Calculated properties

formula & space group & system & theory & remark & result & measured \\
\hline
Mn$_{2}$Co$_{3}$Pt$_{7}$(0001) slab & P$\bar{3}$m1 & slab: large & r²SCAN & - & r²SCAN adsorption energy of O 1.31 eV & - \\
In$_{2}$Sn$_{2}$Te$_{3}$ & R$\bar{3}$m & - & r²SCAN+rVV10 & - & calculated E$_{gap}$ 0.0 eV & - \\
ScNbFeAl$_{3}$(02$\bar{2}$1) slab & R$\bar{3}$m & - & r²SCAN & - & surface energy γ 1.8 J m⁻² & - \\
LaYRu$_{4}$Si$_{4}$ & P4/nmm & - & r²SCAN & - & K$_{0}$ 139 GPa & - \\
Pd$_{2}$CuAg & P4/mmm & - & r²SCAN+rVV10 & - & net magnetization 0.0 μB/atom & - \\
CaNiSi & Pnma & - & r²SCAN & - & V/N 17 Å³/atom & - \\
Y2(CN2)3 & R-3c & - & HSE & - & calculated E$_{gap}$ 5.2 eV & - \\
Na$_{3}$ScV$_{2}$O$_{8}$ & Pnnm & - & r²SCAN & - & K$_{0}$ 81 GPa & - \\
CuAl$_{2}$Sn$_{2}$As$_{5}$ & C2 & - & r²SCAN & - & calculated E$_{gap}$ 0.5 eV & - \\
ThCr2Si2-type BaRu$_{2}$As$_{2}$ & I4/mmm & - & r²SCAN & - & V/N 21 Å³/atom & - \\
Li3Ba3Lu2ScO9 & C2221 & - & HSE & - & calculated E$_{gap}$ 4.4 eV & - \\
Al2Te2S & C2221 & Zn on Al's site & the study of a defect (r²SCAN+rVV10, against HSE06's band edges, with one trapped carrier's self-interaction removed) & - & E$_{form}$ (mid-gap Fermi level, growth conditions favoring the defect) 0.22 eV & - \\
LuBi$_{3}$O$_{6}$(10$\bar{1}$0) slab & R$\bar{3}$ & - & HSE06, as a correction to r²SCAN & a learned potential puts a cut that couldn't be used 0.12 J/m² lower & E$_{vac}$ − E$_{C}$ (HSE06) 1.88 eV; IP (HSE06, most stable facet) 5.49 eV & - \\
copper tungstate & Cmmm & - & r²SCAN+U & - & G 62 GPa; Young modulus 156 GPa & - \\
Zn$_{23}$SiS$_{24}$ & Cm & - & r²SCAN & - & net magnetization 0.0 μB/atom & - \\
chalcopyrite cadmium tin phosphide & - & - & r²SCAN+rVV10 & - & calculated direct band gap 0.80 eV & band gap 1.17 eV (chalcopyrite) \\